DFT results

Crystal & Space group & Method & Bulk modulus B [GPa] \\
\hline
orthorhombic Ta$_{3}$W$_{5}$ & Pmmm, no. 47 & EAM (force field) & 261 \\